DFT results

surface obtained by adding 1.2 S atoms per nm² to bare Mo(110), recoil ejection of S from the surface, 0.84 nm² slab at 0 K, outermost S with 4 bonds to substrate Mo, launched at 6.759 eV along the outward normal, single run by r2SCAN molecular dynamics => rise of the S (at 8.59 fs) 0.53 Å, rise of the S (at 18.82 fs) 1.06 Å, rise of the S (at 32.4 fs) 1.58 Å, rise of the S (at 47.91 fs) 2.02 Å, rise of the S (at 72.15 fs) 2.53 Å, rise of the S (at 101.88 fs) 3.00 Å